First-principles data

Crystal, System, Method, Remark, Result
amorphous In-Ga-Zn oxide (In:Ga:Zn = 2:3:1), "O atom (bonded to 1 In, 1 Ga and 2 Zn; 2.81 Å from the defect) at interstitial H (charge -1; as a hydroxyl; nearest metals Ga at 2.3 Å, In at 2.7 Å, In at 2.8 Å, In at 3.1 Å and Ga at 3.2 Å)", LAK on r2SCAN geometries, "such values missed their lab check; a learned potential made the glass; it may ionize in a larger cell; metals trap two of the electrons, and in HSE06 such forms are almost never as stable as charge +1", quadrupole coupling C_Q of ¹⁷O 2.27 MHz
Ga₂O₃ in the amorphous state, "O atom (bonded to 3 Ga at 1.82 to 2.00 Å) (the highest in coupling of 3 such), defect-free, quenched sample 8", r²SCAN, such values missed their lab check; a learned potential made the glass, quadrupole coupling C_Q of ¹⁷O 5.35 MHz; field-gradient asymmetry η 0.66
amorphous oxide of Ga and Zn in the atomic ratio 5:1, "O atom (bonded to 3 Ga; 3.39 Å from the defect) at interstitial H (charge -1; as a hydroxyl; nearest metals Zn at 2.5 Å, Ga at 2.5 Å, Ga at 2.5 Å, Ga at 2.6 Å and Ga at 2.8 Å)", LAK on r2SCAN geometries, such values missed their lab check; a learned potential made the glass; metals trap two of the electrons; includes a lasting rearrangement of the glass, quadrupole coupling C_Q of ¹⁷O 5.46 MHz
amorphous oxide of Ga and Zn in the atomic ratio 1:1, "O atom (bonded to 2 Ga and 1 Zn; 3.97 Å from the defect) at an O vacancy holding one H (charge -1; as H on metal; the missing O was bonded to 2 Ga and 1 Zn; nearest metals Ga at 1.2 Å, Ga at 1.8 Å, Zn at 2.1 Å, Ga at 3.4 Å and Ga at 3.7 Å)", r²SCAN, such values missed their lab check; a learned potential made the glass; metals trap two of the electrons, quadrupole coupling C_Q of ¹⁷O 5.72 MHz; field-gradient asymmetry η 0.09
In₂O₃ in the amorphous state, "O atom (bonded to 3 In at 2.03 to 2.09 Å), defect-free, quenched sample 7", r²SCAN, "such values missed their lab check; a learned potential made the glass; the sign means little, as η is near 1", quadrupole coupling C_Q of ¹⁷O 4.56 MHz; field-gradient asymmetry η 0.91
a-InGaZnO (In:Ga:Zn = 1:4:1), "O atom (bonded to 3 Ga; 3.70 Å from the defect) at an O vacancy holding two H (charge +2; as one H on metal and a hydroxyl; the missing O was bonded to 2 Ga and 1 Zn; nearest metals Ga at 1.9 Å, Ga at 2.2 Å, Zn at 2.6 Å, Ga at 3.0 Å and Ga at 3.6 Å)", r²SCAN, such values missed their lab check; a learned potential made the glass, quadrupole coupling C_Q of ¹⁷O 5.38 MHz; field-gradient asymmetry η 0.40
a-InGaZnO (In:Ga:Zn = 1:3:2), "O atom (bonded to 2 Ga and 2 Zn; 3.25 Å from the defect) at an O vacancy holding one H (charge -1; as H on metal; the missing O was bonded to 2 Ga and 2 Zn; nearest metals Ga at 1.8 Å, Zn at 2.2 Å, Ga at 2.4 Å, Zn at 3.3 Å and Ga at 3.6 Å)", r²SCAN, "such values missed their lab check; a learned potential made the glass; metals trap two of the electrons, and in HSE06 such forms are almost never as stable as charge +1", quadrupole coupling C_Q of ¹⁷O 1.92 MHz; field-gradient asymmetry η 0.70
amorphous In-Ga-Zn oxide (In:Ga:Zn = 4:1:1), "O atom (bonded to 2 In and 2 Zn at 1.96 to 2.24 Å), defect-free, quenched sample 6", r²SCAN, such values missed their lab check; a learned potential made the glass, quadrupole coupling C_Q of ¹⁷O -1.02 MHz; field-gradient asymmetry η 0.69
a-InGaZnO (In:Ga:Zn = 3:2:1), "O atom (bonded to 2 In and 1 Ga; 2.71 Å from the defect) at an O vacancy holding one H (charge -1; as H on metal; the missing O was bonded to 2 In and 2 Ga; nearest metals Ga at 1.6 Å, In at 2.1 Å, Ga at 2.2 Å, In at 2.8 Å and Zn at 3.4 Å)", HSE06 on r2SCAN geometries, "such values missed their lab check; a learned potential made the glass; it may ionize in a larger cell; metals trap two of the electrons, and in HSE06 such forms are almost never as stable as charge +1; the sign means little, as η is near 1", quadrupole coupling C_Q of ¹⁷O 5.21 MHz
amorphous In-Ga-Zn oxide (In:Ga:Zn = 1:1:2), "O atom (bonded to 1 In and 2 Ga at 1.85 to 2.24 Å), defect-free, quenched sample 7", HSE06 on r2SCAN geometries, such values missed their lab check; a learned potential made the glass, quadrupole coupling C_Q of ¹⁷O 4.53 MHz
amorphous oxide of In and Ga in the atomic ratio 1:5, "O atom (bonded to 2 In and 2 Ga; 3.15 Å from the defect) at an O vacancy (charge +2; the missing O was bonded to 3 Ga; nearest metals Ga at 1.7 Å, Ga at 2.1 Å, Ga at 2.2 Å, Ga at 2.5 Å and Ga at 3.3 Å)", HSE06 on r2SCAN geometries, such values missed their lab check; a learned potential made the glass, quadrupole coupling C_Q of ¹⁷O 2.01 MHz
amorphous oxide of In and Ga in the atomic ratio 1:2, "O atom (bonded to 1 In and 2 Ga; 3.85 Å from the defect) at interstitial H (charge +1; as a hydroxyl; nearest metals Ga at 2.6 Å, Ga at 2.6 Å, Ga at 2.7 Å, Ga at 3.1 Å and In at 3.3 Å)", LAK on r2SCAN geometries, such values missed their lab check; a learned potential made the glass; includes a lasting rearrangement of the glass, quadrupole coupling C_Q of ¹⁷O 5.64 MHz
amorphous In-Zn oxide (In:Zn = 1:2), "O atom (bonded to 1 In and 3 Zn; 3.15 Å from the defect) at an O vacancy (charge 0; the missing O was bonded to 5 Zn; nearest metals Zn at 1.7 Å, Zn at 1.8 Å, Zn at 2.0 Å, Zn at 2.1 Å and Zn at 2.5 Å)", r²SCAN, such values missed their lab check; a learned potential made the glass; it may ionize in a larger cell, quadrupole coupling C_Q of ¹⁷O 2.67 MHz; field-gradient asymmetry η 0.82
amorphous Ga-Zn oxide (Ga:Zn = 2:1), "O atom (bonded to 2 Ga and 1 Zn at 1.84 to 1.91 Å), defect-free, quenched sample 8", HSE06 on r2SCAN geometries, such values missed their lab check; a learned potential made the glass, quadrupole coupling C_Q of ¹⁷O 5.21 MHz
amorphous In-Ga-Zn oxide (In:Ga:Zn = 10:1:1), "O atom (bonded to 2 In and 1 Ga; 3.03 Å from the defect) at an O vacancy with one H 3.6 Å away (charge -1; as H on metal; the missing O was bonded to 3 In and 1 Zn; the metals nearest to the vacant site are In at 1.7 Å, In at 2.0 Å, In at 2.3 Å, In at 3.5 Å and In at 3.9 Å)", r²SCAN, "such values missed their lab check; a learned potential made the glass; it may ionize in a larger cell; metals trap two of the electrons, and in HSE06 such forms are almost never as stable as charge +1", quadrupole coupling C_Q of ¹⁷O 4.32 MHz; field-gradient asymmetry η 0.43
amorphous Ga-Zn oxide (Ga:Zn = 1:2), "O atom (bonded to 2 Ga and 1 Zn; 3.56 Å from the defect) at an O vacancy with one H 3.8 Å away (charge -1; as H on metal; the missing O was bonded to 2 Ga and 1 Zn; the metals nearest to the vacant site are Zn at 1.7 Å, Ga at 1.8 Å, Zn at 2.1 Å, Zn at 2.4 Å and Zn at 2.8 Å)", LAK on r2SCAN geometries, "such values missed their lab check; a learned potential made the glass; metals trap two of the electrons, and in HSE06 such forms are almost never as stable as charge +1", quadrupole coupling C_Q of ¹⁷O 3.20 MHz
amorphous oxide of In and Ga in the atomic ratio 1:1, "O atom (bonded to 1 In and 2 Ga at 1.88 to 2.17 Å), defect-free, quenched sample 8", r²SCAN, such values missed their lab check; a learned potential made the glass, quadrupole coupling C_Q of ¹⁷O 4.47 MHz; field-gradient asymmetry η 0.64
amorphous InGaZnO4, "O atom (bonded to 2 In and 2 Zn; 2.70 Å from the defect) at interstitial H (charge -1; as H on metal; nearest metals In at 1.8 Å, In at 2.2 Å, Zn at 2.4 Å, Ga at 3.1 Å and Ga at 3.3 Å)", LAK on r2SCAN geometries, such values missed their lab check; a learned potential made the glass; usually not the lowest form at this charge; includes a lasting rearrangement of the glass, quadrupole coupling C_Q of ¹⁷O 1.49 MHz
a-InGaZnO (In:Ga:Zn = 1:3:6), "O atom (bonded to 2 Ga and 1 Zn at 1.84 to 2.01 Å), defect-free, quenched sample 8", HSE06 on r2SCAN geometries, such values missed their lab check; a learned potential made the glass, quadrupole coupling C_Q of ¹⁷O 5.30 MHz
amorphous In-Ga oxide (In:Ga = 2:1), "O atom (of a hydroxyl; neighbours Ga at 2.00 Å (which has 5 O), In at 2.30 Å (6 O), In at 2.50 Å (5 O); H at 0.970 Å; 0.97 Å from the defect) at interstitial H (charge -1; as a hydroxyl; nearest metals Ga at 2.4 Å, In at 2.7 Å, In at 2.8 Å, Ga at 2.8 Å and In at 3.0 Å)", HSE06 on r2SCAN geometries, "such values missed their lab check; a learned potential made the glass; it may ionize in a larger cell; metals trap two of the electrons, and in HSE06 such forms are almost never as stable as charge +1", quadrupole coupling C_Q of ¹⁷O -6.88 MHz; field-gradient asymmetry η 0.26
amorphous oxide of In and Ga in the atomic ratio 3:1, "O atom (bonded to 4 In at 2.08 to 2.48 Å), defect-free, quenched sample 5", HSE06 on r2SCAN geometries, such values missed their lab check; a learned potential made the glass, quadrupole coupling C_Q of ¹⁷O 3.34 MHz
amorphous In-Zn oxide (In:Zn = 1:5), "O atom (bonded to 1 In and 3 Zn; to 2 In and 2 Zn without the defect; 2.61 Å from the defect) at interstitial H (charge -1; as H on metal; nearest metals In at 1.8 Å, Zn at 2.7 Å, In at 2.8 Å, Zn at 2.9 Å and Zn at 2.9 Å)", LAK on r2SCAN geometries, such values missed their lab check; a learned potential made the glass; usually not the lowest form at this charge; includes a lasting rearrangement of the glass, quadrupole coupling C_Q of ¹⁷O -3.31 MHz
amorphous Ga-Zn oxide (Ga:Zn = 1:5), "O atom (bonded to 4 Zn; 2.63 Å from the defect) at an O vacancy holding one H (charge -1; as H on metal; the missing O was bonded to 4 Zn; nearest metals Zn at 1.6 Å, Zn at 1.8 Å, Zn at 2.1 Å, Zn at 2.3 Å and Zn at 3.1 Å)", HSE06 on r2SCAN geometries, "such values missed their lab check; a learned potential made the glass; it may ionize in a larger cell; metals trap two of the electrons, and in HSE06 such forms are almost never as stable as charge +1", quadrupole coupling C_Q of ¹⁷O 2.54 MHz
amorphous In-Ga-Zn oxide (In:Ga:Zn = 2:1:3), "O atom (neighbours Zn at 1.85 Å (which has 4 O), Zn at 1.91 Å (4 O), Zn at 1.94 Å (4 O); 3.01 Å from the defect) at an O vacancy holding one H (charge -1; as H on metal; the missing O was bonded to 2 In, 1 Ga and 1 Zn; nearest metals In at 2.0 Å, In at 2.2 Å, Zn at 2.5 Å, Ga at 3.0 Å and Zn at 3.1 Å)", HSE06 on r2SCAN geometries, "such values missed their lab check; a learned potential made the glass; metals trap two of the electrons, and in HSE06 such forms are almost never as stable as charge +1", quadrupole coupling C_Q of ¹⁷O 5.98 MHz; field-gradient asymmetry η 0.25